Simulation summary

compound  space group  case  functional  remark  result
D022 niobium trialuminide  -  [110], [001] shear strain component = +1.5%  PET-OMat-S (machine-learned potential)  -  E_strained − E_unstrained 1.122 meV/atom; shear component of the stress tensor 1.481 GPa
antiperovskite Sc3InB  Pm-3m  at 3 GPa  LDA  -  N(E) within ~0.2 eV of EF 1.134 states/eV per atom
Nb2MoN3  P-6m2  -  SevenNet-l3i5 (machine-learned potential)  -  atomic volume 10.9 Å3/atom
MoW3Se6Te2  -  2D sheet, uniaxial strain of +1% in the sheet plane, transverse to the shortest primitive vector  r²SCAN  doubtful  electron affinity (EA) 3.44 eV
CaPbRu2O6  I-42m  -  PBE  -  formation enthalpy -1.37 eV per atom
PbSiP2  #160  -  optB88-vdW  -  elastic constant C11 93.26 GPa; elastic constant C12 24.66 GPa; elastic constant C13 5.65 GPa; elastic constant C33 34.15 GPa; elastic constant C44 -6.79 GPa
LaBiScAlO6  I-4  -  SevenNet-l3i5 (machine-learned potential)  -  lowest zone-centre optic mode frequency (negative when imaginary) -144.1 cm⁻¹
Si5CGe4  #160  uniaxial strain ∥ [1-100]: +2%  PET-OMAD-S (machine-learned potential)  -  E_strained − E_unstrained 2.890 meV/atom; applied uniaxial stress (σ > 0 for tension) 2.380 GPa